{"formula": "a-Si3N4 surface bearing 4.3 NH2 groups and 4.3 NH groups per nm²", "case": "reaction [C2H3O2]* + MoF6 → F* + [C2H3O2]MoF5 at a full inhibitor layer of acetic acid (bound by AcOH + NH2* → C2H3O2* + NH3; 4.3 per nm²), less one molecule per cell,, cell footprint 1.16 nm²", "xc": "HSE06-D3(BJ)//r²SCAN+rVV10", "remark": "not checked against measurements; a higher saddle may lie on the way; an unconfirmed saddle; its edge-sharing tetrahedra may be unusually reactive; its electronic state is in doubt; one patch of a glass that a learned potential made; the slab has a lower form", "transition-state energy relative to the separated reactants [eV]": 0.84, "activation barrier relative to the adsorbed state [eV]": 1.54}
{"formula": "amorphous SiBCN with 8% H (modelled as Si28B24N54C8H10)", "case": "reaction B-C + NH3 → B-NH2 + H-C of one molecule with one B-C bond, at one 1.55 Å bond picked as typical, with the attacked B bonded to 2 N and 1 C, and the leaving C to 2 B and 2 Si at angles of 99°, 111° and 118° to the bond", "xc": "PBE0-D3(BJ) on r²SCAN+rVV10 geometries", "remark": "barely checked against measurements; the glass is a bond-switching model; this glass's gap and easiest reactions may be those of defects; probably about 0.2 eV too low, to judge by coupled cluster on molecules", "transition-state energy relative to the gas-phase molecule and pristine glass [eV]": 1.59}
{"formula": "clean W(110)", "case": "reaction [S]* + Ta(NMe2)5 → NMe2* + [S]Ta(NMe2)4 (Ta(NMe2)5 = pentakis(dimethylamido)tantalum) at a full inhibitor layer of butanethiol (bound by BuSH → C4H9* + S* + ½ H2; 2.7 per nm²), cell footprint 1.48 nm²", "xc": "r²SCAN+rVV10", "remark": "not checked against measurements", "transition-state energy relative to the separated reactants [eV]": 1.90, "activation barrier relative to the adsorbed state [eV]": 2.86, "ΔE, separated reactants → separated products [eV]": 3.41}
{"formula": "amorphous HfO2 surface bearing 6.7 OH groups per nm²", "case": "reaction O-H* + HfCp2Me2 → O-Hf(C5H5)Me2* + CpH (HfCp2Me2 = bis(cyclopentadienyl)dimethylhafnium) at a full inhibitor layer of acetylacetone (enol) (bound by Hacac + OH* → C5H7O2* + H2O; 3.3 per nm²), less one molecule per cell,, cell footprint 1.19 nm²", "xc": "ωB97M-V//r²SCAN+rVV10", "remark": "not checked against measurements; from a constrained structure, not a true saddle; one patch of a glass that a learned potential made", "transition-state energy relative to the separated reactants [eV]": 3.61, "activation barrier relative to the adsorbed state [eV]": 4.34, "ΔE‡ shift of the TS level by the inhibitor (inhibited − uninhibited, best site on each) [eV]": 3.57}
{"formula": "amorphous SiO2", "case": "reaction Si-O + HCl → Si-Cl + H-O of one molecule with one Si-O bond, mean over 3 typical bonds", "xc": "PBE0-D3(BJ) on r²SCAN+rVV10 geometries", "remark": "barely checked against measurements; a learned potential made the glass; probably about 0.2 eV too low, to judge by coupled cluster on molecules; at some sites the attacked bond doesn't fully break", "transition-state energy relative to the gas-phase molecule and pristine glass [eV]": 1.60, "barrier height from the molecule's lowest-energy configuration adjacent to the bond [eV]": 1.84}
{"formula": "bare Cu(111)", "case": "reaction Hf(NMe2)4 → C8H23HfN4* + H* (by C-H scission; Hf(NMe2)4 = tetrakis(dimethylamido)hafnium) at a full inhibitor layer of (dimethylamino)dimethyl(octyl)silane (bound by SiMe2(nOct)(NMe2) → SiC12H28N* + ½ H2; 1.3 per nm²), less one molecule per cell,, 1.48 nm² cell", "xc": "rev-vdW-DF2//r²SCAN+rVV10", "remark": "not checked against measurements", "transition-state energy relative to the separated reactants [eV]": -0.44, "activation barrier relative to the adsorbed state [eV]": 0.76, "reaction energy to the adsorbed products, relative to the separated reactants [eV]": -0.61}
{"formula": "amorphous Al2O3 surface bearing 7.2 OH groups per nm²", "case": "reaction MoF6 → MoF5* + F* at a full inhibitor layer of ethanol (bound by EtOH + OH* → C2H5O* + H2O; 5.4 per nm²), less one molecule per cell,, cell footprint 1.11 nm²", "xc": "HSE06-D3(BJ)//r²SCAN+rVV10", "remark": "not checked against measurements; one patch of a glass that a learned potential made; the slab has a lower form", "transition-state energy relative to the separated reactants [eV]": 0.82, "activation barrier relative to the adsorbed state [eV]": 1.42, "ΔE‡ shift of the TS level by the inhibitor (inhibited − uninhibited, best site on each) [eV]": 2.69}
{"formula": "AlN(0001) slab in which three of every four top aluminum atoms carry NH2 and the fourth carries NH3", "case": "reaction N-H* + butanal → N-(butanal·H)*, cell footprint 1.00 nm²", "xc": "HSE06-D3(BJ)//r²SCAN+rVV10", "remark": "r2SCAN+rVV10 missed its lab check on barriers; the polar slab has an unscreened field", "transition-state energy relative to the separated reactants [eV]": 0.27}
{"formula": "chlorine-passivated Si0.5Ge0.5(100)-(2×1) surface with a single Cl on every dimer atom", "case": "reaction Cl* + Ge2H6 → H* + GeH2(GeH3)Cl, cell footprint 1.22 nm²", "xc": "optB88-vdW//r²SCAN+rVV10", "remark": "r2SCAN+rVV10 missed its lab check on barriers; a lower path may exist; one random arrangement of the alloy", "transition-state energy relative to the separated reactants [eV]": 0.92}
{"formula": "TiN (100), bare", "case": "reaction MoCl5 → MoCl4* + Cl* at a full inhibitor layer of butyltrihydroxysilane (bound by Si(nBu)(OH)3 → SiC4H11O3* + ½ H2; 5.6 per nm²), less one molecule per cell,, cell footprint 1.78 nm²", "xc": "r²SCAN+rVV10", "remark": "not checked against measurements; an unconfirmed saddle", "transition-state energy relative to the separated reactants [eV]": -1.38, "ΔE‡ shift of the TS level by the inhibitor (inhibited − uninhibited, best site on each) [eV]": 4.25}
{"formula": "bare Ru(0001)", "case": "reaction Hf(OtBu)4 → C16H35HfO4* + H* (by C-H scission; Hf(OtBu)4 = tetrakis(tert-butoxo)hafnium) at a full inhibitor layer of (dimethylamino)trimethylsilane (bound by SiMe3(NMe2) → SiC5H14N* + ½ H2; 1.9 per nm²), 1.57 nm² cell", "xc": "r²SCAN+rVV10", "remark": "not checked against measurements; an unconfirmed saddle; the inhibitors move aside, over an unknown barrier", "transition-state energy relative to the separated reactants [eV]": 0.52, "activation barrier relative to the adsorbed state [eV]": 0.98, "ΔE‡ shift of the TS level by the inhibitor (inhibited − uninhibited, best site on each) [eV]": 2.83}
{"formula": "amorphous Si36F8O68 representing fluorosilicate glass (SiOF) with 7 at.% F", "case": "reaction Si-O + NH3 → Si-NH2 + H-O of one molecule with one Si-O bond, at one 1.63 Å bond selected for low transition-state and product energies, attacked Si coordinated by 4 O, leaving O by 2 Si, Si–O–Si angle 123°", "xc": "r²SCAN+rVV10", "remark": "barely checked against measurements; the glass is a bond-switching model; probably about 0.2 eV too low, to judge by coupled cluster on molecules", "transition-state energy relative to the gas-phase molecule and pristine glass [eV]": 0.39}
{"formula": "bare Mo(110)", "case": "reaction Ru(EtCp)2 → C14H17Ru* + H* (by C-H scission; Ru(EtCp)2 = bis(ethylcyclopentadienyl)ruthenium), 1.12 nm² cell", "xc": "RPBE//r²SCAN+rVV10", "remark": "r2SCAN+rVV10 missed its lab check on barriers; crowded by its periodic images", "transition-state energy relative to the separated reactants [eV]": 0.28}
{"formula": "amorphous TiO2 surface bearing 4.1 OH groups per nm²", "case": "reaction O-[C6H11]* + Hf(NMe2)4 → O-Hf(NMe2)3* + [C6H11]NMe2 (Hf(NMe2)4 = tetrakis(dimethylamido)hafnium) at a full inhibitor layer of 3-hexyne (bound by hexyne + H* → C6H11*; 2.7 per nm²), cell footprint 1.46 nm²", "xc": "HSE06-D3(BJ)//r²SCAN+rVV10", "remark": "not checked against measurements; one patch of a glass that a learned potential made", "transition-state energy relative to the separated reactants [eV]": 0.29, "activation barrier relative to the adsorbed state [eV]": 0.97, "reaction energy to the adsorbed products, relative to the separated reactants [eV]": -1.66, "ΔE, separated reactants → separated products [eV]": -1.28}
{"formula": "organosilicate glass (SiCOH) with two methyl groups to three Si (modelled as Si27C18O45H54)", "case": "reaction Si-CH3 + HCl → Si-Cl + CH4 of one molecule with one Si-CH3 bond, at one 1.84 Å bond picked as typical, with the attacked Si bonded to 3 O and 1 C, and the leaving C to 3 H and 1 Si at angles of 107°, 112° and 113° to the bond", "xc": "rev-vdW-DF2 on r²SCAN+rVV10 geometries", "remark": "barely checked against measurements; the glass is a bond-switching model; probably about 0.2 eV too low, to judge by coupled cluster on molecules", "transition-state energy relative to the gas-phase molecule and pristine glass [eV]": 1.63, "barrier height from the molecule's lowest-energy configuration adjacent to the bond [eV]": 1.57}
{"formula": "amorphous Ta2O5 surface bearing 4.7 OH groups per nm²", "case": "reaction O-H* + HfCl4 → O-HfCl3* + HCl at a full inhibitor layer of acetylacetone (enol) (bound by Hacac + OH* → C5H7O2* + H2O; 3.1 per nm²), less one molecule per cell,, cell footprint 1.27 nm²", "xc": "ωB97M-V//r²SCAN+rVV10", "remark": "not checked against measurements; from a constrained structure, not a true saddle; one patch of a glass that a learned potential made; the slab has a lower form", "transition-state energy relative to the separated reactants [eV]": -1.75, "activation barrier relative to the adsorbed state [eV]": 0.96, "ΔE‡ shift of the TS level by the inhibitor (inhibited − uninhibited, best site on each) [eV]": -0.38}
{"formula": "hydrogenated amorphous silicon carbonitride (SiCN:H) with 39% H (modelled as Si36N22C28H54)", "case": "reaction Si-CH3 + HBr → Si-Br + CH4 of one molecule with one Si-CH3 bond, at one 1.87 Å bond picked for a low product, with the attacked Si bonded to 2 N and 2 C, and the leaving C to 3 H and 1 Si at angles of 110°, 111° and 113° to the bond", "xc": "r²SCAN+rVV10", "remark": "barely checked against measurements; the glass is a bond-switching model; probably about 0.2 eV too low, to judge by coupled cluster on molecules", "transition-state energy relative to the gas-phase molecule and pristine glass [eV]": 0.77, "barrier height from the molecule's lowest-energy configuration adjacent to the bond [eV]": 0.51}
{"formula": "Si40C44H60 model of a-SiC:H at 42 at% H", "case": "reaction Si-C + H2O → Si-OH + H-C of one molecule with one Si-C bond, lowest-lying among such bonds considered", "xc": "rev-vdW-DF2 on r²SCAN+rVV10 geometries", "remark": "barely checked against measurements; the glass is a bond-switching model; probably about 0.2 eV too low, to judge by coupled cluster on molecules", "transition-state energy relative to the gas-phase molecule and pristine glass [eV]": 1.10}
{"formula": "wurtzite-structure (B4) CoO(0001) with 5.7 bridging OH per nm², standing in for the native oxide of cobalt", "case": "reaction MoO2Cl2 → MoO2Cl* + Cl* at a full inhibitor layer of acetic acid (bound by AcOH + OH* → C2H3O2* + H2O; 5.7 per nm²), cell footprint 1.40 nm²", "xc": "optB88-vdW//r²SCAN+rVV10", "remark": "not checked against measurements; from a constrained structure, not a true saddle; this method nearly closes the oxide's gap", "transition-state energy relative to the separated reactants [eV]": 0.93, "ΔE‡ shift of the TS level by the inhibitor (inhibited − uninhibited, best site on each) [eV]": 3.21}
{"formula": "clean Co(0001)", "case": "reaction [C5H14NSi]* + Ru(EtCp)2 → EtCp* + [C5H14NSi]Ru(EtCp)* (Ru(EtCp)2 = bis(ethylcyclopentadienyl)ruthenium) at a full inhibitor layer of (dimethylamino)trimethylsilane (bound by SiMe3(NMe2) → SiC5H14N* + ½ H2; 2.0 per nm²), cell footprint 1.47 nm²", "xc": "optB88-vdW//r²SCAN+rVV10", "remark": "not checked against measurements; a structure isn't fully relaxed; from a constrained structure, not a true saddle", "transition-state energy relative to the separated reactants [eV]": 1.79, "activation barrier relative to the adsorbed state [eV]": 2.89}